amorphous In-Ga-Zn-O (In:Ga:Zn = 3:2:1), In atom (neighbours O at 2.14, 2.18, 2.20, 2.21, 2.27 and 2.27 Å; nearest metal Ga at 2.99 Å), non-defective cell, melt-quench realization 7 by r²SCAN ΔSCF (remark: not checked against measurements; a learned potential made the glass) -> In 3d XPS binding energy shift vs. the mean over In atoms in the defect-free film -0.23 eV